Computed values

[DFT (r2SCAN)] DyPdSb (space group P6_3mc, hexagonal) (remark: 4f moments left out): net spin moment = 0.00 μB per atom
[DFT (r2SCAN)] CsBa2LaO4 (space group Cmmm): net spin moment = 0.00 μB per atom
[r2SCAN+rVV10] Ag2Se (space group Cmcm, orthorhombic): net spin moment = 0.00 μB per atom
[DFT (PBEsol)] LiCaF3 (space group Pm-3m): net spin moment = 0.00 μB per atom